DFT results

PBEsol predicts that Ta2NbC2Si (space group I4mm) (remark: without LO-TO splitting) has a highest optical phonon frequency at Γ of 666 cm-1.
r²SCAN gives AlNi2Co (space group R-3m, #166) (cell parameters taken from CoNi2Cu) (remark: without LO-TO splitting) a highest optical phonon frequency at Γ of 351 cm-1.